- Na8Sr3MgNi4F24 in P1, element: Na: DFT-r2SCAN average binding energy of the Na atoms 5.01 eV per atom, V_avg for 100% Na extraction 5.01 V, ΔV/V_0 on Na insertion (V_0 = volume of the Na-free host) 14.5 %, energy above competing phases after complete Na removal 70 meV/atom, gravimetric energy density as a cathode for Na-ion batteries 924 Wh/kg
- Co3Mn7O16 in Pm: r2SCAN+U (remark: the magnetic order is undecided) net magnetization 0.00 Bohr magnetons per atom
- CePdF6 in Fm-3m: DFT-r2SCAN energy required to liberate one F₂ molecule 3.93 eV per molecule, first-step weight loss due to F₂ release 2.1 %
- IrGe (iridium germanide) in P6₃/mmc, #194: DFT-r2SCAN rigidity modulus 77 GPa, Young's modulus 206 GPa
- W10Si20N40Se3 in C2: r2SCAN+rVV10 net magnetization 0.00 Bohr magnetons per atom
- Co₃O₂(BO₃) in Pbam, #55: r2SCAN+rVV10 ρ 5.50 g/cm^3, formation energy ΔE_cp relative to the most competing phases 53 meV/atom, cohesive energy 5.59 eV per atom
- C₃H₃O₂Br in Cmc2₁, #36: r2SCAN+D4 calculated minimum vertical gap between the valence and conduction bands 3.27 eV
- Hg3Cl2 in I4/mmm: r2SCAN+rVV10 E_f -0.49 eV per atom